First-principles data

crystal; symmetry; method; remark; result
Sc2GaN; R-3m; DFT-r2SCAN; metallic, and in good metals electrons carry most of the heat; "electronic thermal conductivity by Wiedemann Franz at 300 K 23 W/(m K); bulk over shear modulus 1.52; longitudinal sound speed 6.92 km/s; transverse sound speed 4.10 km/s; mean sound speed 4.54 km/s; Debye temperature 540 K; minimum lattice thermal conductivity 1.3 W/(m K)"
Sr2IrZn7; P-4m2, tetragonal; DFT-r2SCAN; -; "nearest neighbours (Ir–Zn) 2.53 Å; nearest neighbours (Zn–Zn) 2.53 Å; nearest neighbours (Sr–Zn) 3.24 Å"
Hf3Ni2Ru; P4/mmm, tetragonal; DFT-r2SCAN; -; energy of formation -0.53 eV/atom
Li2BaCaAs2; P-3m1; r²SCAN shifted to the HSE06 gap; -; "refractive index at long wavelengths 2.82; electronic permittivity 7.93; refractive index at 589 nm 3.39; birefringence at long wavelengths 0.200; birefringence at 589 nm 0.316; onset of direct absorption at 1 per μm 1.63 eV"
CoPdGa2; P4/mmm; DFT-r2SCAN; -; mean interband ε2 from 800 to 2500 nm 13
USe2Br2; P-1, triclinic; r²SCAN+rVV10; -; "electron mass (at 6° from a) 16 m_e; electron mass (at 15° from the normal to the ab plane) 41 m_e"
BaNbVO6; P3, trigonal; DFT-HSE06; -; calculated band gap 4.22 eV
ZnNiMnO4; P4_122, tetragonal; r²SCAN+U; -; "effective density of valence states at 300 K 1.5e+20 per cm³; distance to the next valence band of its spin 0.00 eV; distance to the valence top of the other spin 0.55 eV"